Simulation summary

| compound | space group | case | method | remark | result |
|---|---|---|---|---|---|
| reaction RuCp2* → Ru(Cp)* + (Cp)* on Ru(10-11) | - | - | optB88-vdW//rev-vdW-DF2 | the same calculation in rev-vdW-DF2 missed its lab check; the saddle is mainly another motion than the bond's breaking | activation barrier from the adsorbed reactant 1.22 eV; energy of the transition state relative to the gas-phase reactant -0.05 eV |
| amorphous SiO2 dried to 1.4 free OH per nm², with strained Si atoms exposed | - | HfCl4 adsorbed on a full inhibitor layer of aniline (bound by aniline → C6H6N* + H*; 1.4 per nm²), surface cell area 1.45 nm² | r2SCAN+rVV10 | not checked against measurements; one patch of a glass that a learned potential made; the slab has a lower form | molecular adsorption energy (negative if bound) -1.19 eV |
| non-crystalline In–Ga–Zn oxide with [In]:[Ga]:[Zn] = 2:1:2 | - | O atom (bonded to 2 In, 1 Ga and 1 Zn at 1.85 to 2.31 Å), defect-free, melt-quenched sample 2 | HSE06 on r2SCAN geometries | such values missed their lab check; a learned potential made the glass | quadrupole coupling C_Q of ¹⁷O 2.87 MHz |
| non-crystalline In–Ga–Zn oxide with [In]:[Ga]:[Zn] = 2:3:1 | - | H atom (neighbours In at 1.98 Å (which has 5 O), In at 2.00 Å (5 O); nearest O at 2.46 and 2.60 Å) at an O vacancy holding one H (charge 0; as H on metal; the missing O was bonded to 1 In and 2 Ga; nearest metals Ga at 1.8 Å, Ga at 1.9 Å, In at 2.2 Å, Ga at 3.5 Å and Ga at 3.8 Å) | r2SCAN | not checked against measurements; a learned potential made the glass; this form is never the stable one in HSE06 | isotropic ¹H hyperfine coupling 79.3 MHz; principal ¹H hyperfine value (smallest in size) 75.6 MHz; principal ¹H hyperfine value (middle in size) 76.3 MHz; principal ¹H hyperfine value (largest in size) 86.1 MHz |
| a-InGaZnO4 (cooling rate 270 K/ps) | - | O atom (bonded to 2 In, 1 Ga and 1 Zn at 1.84 to 2.20 Å), defect-free, melt-quenched sample 7 | r2SCAN with semicore states | such values missed their lab check; a learned potential made the glass | quadrupole coupling C_Q of ¹⁷O 2.98 MHz |
| an adlayer of atomic C on Ir(211) | - | 1.09 nm² cell | RPBE//rev-vdW-DF2 | the surface itself rearranges; at best metastable in rev-vdW-DF2; lies above a mixture of thinner and denser layers in rev-vdW-DF2; may be far too high, as forms that rebuild the surface were set aside | mean formation energy per adsorbate (12.8 per nm², against CH4(g) and H2(g)) 2.36 eV |
| adlayer of PF3 on the Si-terminated (110) surface of Mo3Si | - | supercell area of 1.35 nm² | rev-vdW-DF2 | not checked against measurements | mean adsorption energy per adsorbate (negative if bound) (5.2 per nm²) -1.19 eV; mean adsorption energy per adsorbate (negative if bound) (5.9 per nm²) -1.12 eV |
| dissociative ionization of gas-phase AsOCl2 by electron impact to give AsOCl⁺ + Cl + 2e⁻ | - | - | r2SCAN-D4//ωB97X-D3(BJ) | not checked against measurements | thermochemical threshold energy at 0 K 12.13 eV |
| free pair of neutral indium and barium atoms | - | lowest electronic state found, interaction energy divided by the bare nuclear Coulomb repulsion | scalar-relativistic r2SCAN | not checked against measurements | screening function (1.4 Å apart) 0.00224; screening function (1.5 Å apart) 0.00168; screening function (1.6 Å apart) 0.00127; screening function (1.8 Å apart) 0.000707; screening function (2 Å apart) 0.000379; screening function (2.2 Å apart) 0.000188 |
| electron-attachment-induced cleavage of vapor-phase WI5 into neutral WI4 and the atomic iodine anion | - | - | PBE0-D3(BJ)//ωB97X-D3(BJ) | not checked against measurements | thermochemical threshold energy at 0 K -1.70 eV |
| free pair of neutral nitrogen and neon atoms | - | for the lowest state found, signed by the polarity of the neon end | scalar-relativistic r2SCAN | - | dipole moment (1.3 Å apart) 2.84 D; dipole moment (1.4 Å apart) 2.40 D; dipole moment (1.5 Å apart) 1.59 D; dipole moment (1.6 Å apart) 1.24 D; dipole moment (1.8 Å apart) 0.73 D; dipole moment (2 Å apart) 0.41 D |
| PtF2 adsorbed on Si-terminated PtSi(011) (axes b < a < c) | - | - | rev-vdW-DF2 | this method missed its lab check; some starts fell apart, so it may be short-lived | adsorption energy (negative if bound) -3.46 eV; formation energy (against Pt(s), HF(g) and H2(g)) 1.12 eV |
| wurtzite Al0.75Sc0.25N co-doped with Zn (4.17% of cation sites) and Zr (4.17% of cation sites) | - | fully relaxed, single Al32Sc12Zr2Zn2N48 SQS | r2SCAN+rVV10 | this method missed its lab check | electromechanical coupling kt² 17.5 % |
| formation of the neutral complex [Ni(C6H4O2)(H2O)4] from [Ni(H2O)6]²⁺ and C6H4O2²⁻ with release of 2 H2O in aqueous solution | - | ligand, in any protonation state: catecholate | ωB97M-V/SMD//B3LYP-D4 with 12 explicit outer waters | this method missed its lab check; the method's mean absolute error on like measurements is 1.8 log units | log10 of the binding constant at 25 °C 15.8; standard Gibbs energy of reaction at 25 °C -90.2 kJ/mol |
| a free-standing (011) film of 8 cation layers cut from polar orthorhombic (Pca21) HfO2 | - | polar axis c, at -3% biaxial strain, bare | r2SCAN+rVV10 | not checked against measurements; it may have no barrier to the lower form; only metastable | mean bond length of O bound to 2 cations (at the polarization's positive face) 2.00 Å; mean Bader charge of O bound to 2 cations (at the polarization's positive face) -1.28 e; mean bond length of O bound to 3 cations (at the polarization's positive face) 2.13 Å; mean Bader charge of O bound to 3 cations (at the polarization's positive face) -1.33 e |
| gas-phase ion-pair formation e⁻ + Et2O → OEt⁻ + C2H5⁺ + e⁻ | - | parent molecule: diethyl ether | CCSD(T)//ωB97X-D3(BJ) | not checked against measurements | thermochemical threshold energy at 0 K 10.05 eV |
| insertion In(CH3)3(g) + SiCl2(g) → In(SiCl2CH3)(CH3)2(g) | - | - | r2SCAN-D4 on a saddle from the learned potential OrbMol-v2 | not checked against measurements; DFT didn't confirm this saddle | transition-state electronic energy relative to the separated reactants (singlet path) -24.9 kJ/mol |
| amorphous-phase AlF3 | - | ligand transfer F* + Al(CH3)3 → CH3* + AlF(CH3)2, which hands CH3 to a top Al atom (originally bonded to 5 F), 1.39 nm² supercell | RPBE//r2SCAN+rVV10 | not checked against measurements; one site of one small amorphous model | adsorption energy before reaction (negative if bound) -0.33 eV; reaction energy (from the separated reactants to the separated products) -0.25 eV; reaction energy (from the separated reactants to the adsorbed products, before desorption) -0.71 eV; desorption energy of the gaseous product 0.46 eV |
| hydroxylated m-ZrO2(-111) with 4.5 bridging OH/nm² | - | reaction OH* + aniline → NHPh* + H2O, surface cell area 1.33 nm² | optB88-vdW//r2SCAN+rVV10 | not checked against measurements | reaction energy (from the separated reactants to the adsorbed products) -1.15 eV; reaction energy (from the separated reactants to the separated products) 0.01 eV; desorption energy of the gaseous product 1.16 eV |
| HfSiO4 | I41/amd | N on O's site, charge +3, spin 1, about C1 symmetry, nucleus: Hf with 8 O at 2.00 to 2.68 Å, 3.66 Å from the atom with the most spin | r2SCAN on HSE06 geometries | this charge is never the stable one; a lower, rearranged state exists; the isotropic part lacks core polarization | isotropic ¹⁷⁷Hf hyperfine coupling a 1.85 MHz; axial ¹⁷⁷Hf hyperfine coupling b (A∥ = a + 2b) 0.49 MHz |
| amorphous Ga-Zn oxide (Ga:Zn = 2:1) | - | Zn atom (neighbours O at 1.92, 1.95 and 2.03 Å; nearest metal Zn at 2.98 Å; 1.91 Å from the defect) at an O vacancy (charge +1; the missing O was bonded to 2 Ga and 1 Zn; nearest metals Zn at 1.9 Å, Ga at 1.9 Å, Ga at 2.5 Å, Ga at 3.1 Å and Ga at 3.2 Å) | HSE06 on r2SCAN geometries | not checked against measurements; a learned potential made the glass; the isotropic part lacks core polarization; this form is never the stable one in HSE06 | isotropic ⁶⁷Zn hyperfine coupling 127 MHz; principal ⁶⁷Zn hyperfine value (smallest in size) 119 MHz; principal ⁶⁷Zn hyperfine value (middle in size) 122 MHz; principal ⁶⁷Zn hyperfine value (largest in size) 139 MHz |
| sinoite (disilicon dinitride oxide) | - | N-site As (As(N)) | HSE06 | - | emission width at 300 K (electron capture at charge +1) 0.68 eV |
| amorphous In2O3 | - | O atom (bonded to 3 In; to 4 In without the defect; 2.99 Å from the defect) at an O vacancy holding one H (charge +1; as H on metal; the missing O was bonded to 4 In; nearest metals In at 2.2 Å, In at 2.2 Å, In at 2.4 Å, In at 2.6 Å and In at 3.6 Å) | HSE06 on r2SCAN geometries | such values missed their lab check; a learned potential made the glass; includes a lasting rearrangement of the glass | quadrupole coupling C_Q of ¹⁷O 5.79 MHz |
| F adatom on clean Ti(0001) | - | coverage of 0.84 nm⁻² | r2SCAN+rVV10 | the slab's magnetism is unchecked; the slab's magnetism is probably much exaggerated | work function change on adsorption -0.03 eV; magnitude of the adsorbate's Hirshfeld spin moment 0.07 μB |
| non-crystalline In–Ga–Zn oxide with [In]:[Ga]:[Zn] = 1:3:2 | - | In atom (bonded to 4 O; 3.08 Å from the defect) at interstitial H (charge +1; as a hydroxyl; nearest metals Zn at 2.4 Å, Ga at 2.4 Å, In at 2.7 Å, Zn at 3.1 Å and In at 3.1 Å) | r2SCAN | not checked against measurements; a learned potential made the glass; without the cell's charged background, about 0.2 eV higher per unit of positive charge; with the core hole its sign may differ | initial-state In 1s binding-energy shift (relative to its element's mean in the defect-free film) 0.40 eV; initial-state In 1s binding-energy shift (relative to the same atom without the defect) 0.34 eV |
| m-Hf0.5Zr0.5O2 (111) slab in vacuum (P21/c, 2 cation layers) | - | Hf/Zr alternating plane by plane, after adsorption of 4 H2O per side per 49 Å² cell | r2SCAN+rVV10 | the same calculation in HSE06 missed its lab check; sensitive to the arrangement of H; the k-mesh can miss a band edge | ionisation energy (from the bulk band edge, face with the higher vacuum level) 6.51 eV; ionisation energy (from the bulk band edge, face with the lower vacuum level) 6.35 eV |
| β-gallium oxide | - | O-site F adjacent to Ga-site Mg (F(O)–Mg(Ga)), global-minimum configuration found for each charge state | HSE06 | not checked against measurements | change in formation energy at a hydrostatic volume change of -1.5% (charge 0) 59 meV; change in formation energy at a hydrostatic volume change of +1.5% (charge 0) -63 meV; change in formation energy at -2% biaxial strain in the (001) plane (charge 0) 112 meV; change in formation energy at +2% biaxial strain in the (001) plane (charge 0) -134 meV; change in formation energy at -1% strain under uniaxial stress along [100] (charge 0) 11 meV; change in formation energy at +1% strain under uniaxial stress along [100] (charge 0) -12 meV |
| Cr on W's site beside an adatom of H in free-standing monolayer 2H-WSe2 | - | - | r2SCAN+rVV10 | - | most stable charge with Fermi level in mid gap 0.00 e |
| dissociative electron attachment to gas-phase Si(SiCl3) giving SiCl3⁻ and Si | - | - | ωB97M-V//ωB97X-D3(BJ) | not checked against measurements | thermochemical threshold energy at 0 K -0.22 eV |
| amorphous Al2O3 with 7.2 OH/nm² | - | MoO2Cl2 adsorbed on a full inhibitor layer of ethanol (bound by EtOH + OH* → C2H5O* + H2O; 5.4 per nm²), surface cell area 1.11 nm² | HSE06-D3(BJ)//r2SCAN+rVV10 | not checked against measurements; one patch of a glass that a learned potential made; the slab has a lower form | molecular adsorption energy (negative if bound) -0.94 eV |
| 4H-silicon carbide | - | Si-site Sr (Sr(Si)), 4H, Si(k) site, q = -2, defect concentration 1×10²⁰ cm⁻³, free-carrier scattering neglected, directionally averaged | r2SCAN + T-matrix and Boltzmann transport | this method missed its lab check on dopants that give free carriers; the defect's scattering is probably a little low; may not be converged in the phonon mesh | lattice thermal conductivity at 300 K (with only the defect's force-constant change) 172 W/(m K) |
| SiCl4 on a (2×1)-O overlayer at threefold hollows on Mo(110), θ_O = 1/2 ML | - | coverage 0.89 per nm², reacted: split into SiCl3 (on O) and Cl (on Mo), 1 Si-Cl bond opened | r2SCAN+rVV10 | not checked against measurements; other products may be lower | reactive adsorption energy from the gas (negative if exothermic) -2.07 eV |